Simulation summary

[DFT-PBEsol] V4N5 (space group P6_3/mmc, no. 194) (remark: the magnetic order is undecided): highest magnetic moment on any atom = 0.12 μB, saturation magnetic polarisation Js = 0.07 T, magnitude of the spin polarization at the Fermi level = 16 %, magnetic energy difference ΔE = E_other − EFM (lowest-energy other order) = 1 meV per magnetic atom
[DFT-HSE06] NbNaSiO5 (space group Pnma, no. 62): theoretical E_gap = 4.85 eV
[DFT-r2SCAN] (111) Th2KSi6N11 surface (space group P4bm, no. 100): γ_surf = 1.65 J/m2
[r2SCAN+U] CoAlB2O6 (space group P2/c, no. 13): magnetic moment per atom = 0.00 μB/atom